DFT results

Calculations on Cu₄Nb₅Si₄ in I4/m (+1% biaxial strain in the (001) plane) with DFT-PBE yield an εzz (z normal to the (001) plane) of -0.887 %. With DFT-PBEsol, we obtain for a sheet of SnCuO₂ a cell length a of 3.782 Å, a ⟨dNN⟩ of 1.999 Å, a height difference Δz between the highest and lowest atoms of 1.522 Å, a shortest O–X distance (X in the first shell) of 1.920 Å and a maximum first-shell bond length around oxygen of 1.920 Å. With MACE-MPA-0 (machine-learned potential), we obtain for SnGa₂Cd₃O₈ in Cm (-2% biaxial strain in the (100) plane) an E_strained − E_unstrained of 6.654 meV per atom and a mean biaxial stress (tension positive) of -4.127 GPa. With PET-OMat-S (machine-learned potential), we obtain for Sn₅HfO₆ in P-6 an average volume per atom of 16.7 A^3/atom. Calculations on ordered Sn₀.₁₂₅Si₀.₈₇₅C in R3m with PET-MAD-S 1.6 (machine-learned potential) yield a heat of formation of -0.13 eV atom⁻¹. Calculations on a sheet of GeSSe (on the lattice of SnSSe) with DFT-PBEsol (remark: doubtful) yield an ionization potential of 6.31 eV. With DFT-PBEsol, we obtain for BiCsF₄ in R-3m (remark: without LO-TO splitting) a highest Γ-point phonon frequency of 424 cm^-1. Calculations on A15 Nb3Al in Pm-3n with DFT-PBEsol yield an average volume per atom of 17.0 A^3/atom.